## monoclinic Ta3NbN4 [Pm, #6], Zr dopant on a Ta site (Zr_Ta) (site 1 of 3), doped with 16.7% zirconium
DFT (PBE) results
unit-cell parameter a: 5.673 Å
cell parameter along the b axis: 3.254 Å
lattice constant c: 5.765 Å
mean dopant-site bond length (CN = 4): 2.185 Å
change in cell volume per atom: 2.125 %